Calculations on a neutral interstitial oxygen atom (O_{i}) in AlPtMo6 (space group P-4m2) (32-atom cell, μi = μi(pure element)) with r²SCAN+D3(BJ)-ATM yield a defect formation energy of 0.11 eV.
With LDA, we obtain for a neutral vacancy on the boron sublattice (V_{B}) in AlBaBO3F2 (space group P63/m) (48-atom cell, μi = μi(pure element)) (remark: doubtful: it includes the strain energy of another functional's geometry) a defect formation energy of 12.06 eV.
With r²SCAN+rVV10, we obtain for a neutral vacancy on the cobalt sublattice (V_{Co}) in CoIr2Mo (space group Cmcm) (32-atom cell, μi = μi(pure element)) (remark: doubtful: it includes the strain energy of another functional's geometry) a defect formation energy of 1.90 eV.
With r2SCAN, we obtain for a neutral vacancy on the indium sublattice (V_{In}) (next to 3 As and 3 Sb) in In5As2Sb3 (space group C2/m) (30-atom cell, μi = μi(pure element)) a defect formation energy of 0.46 eV.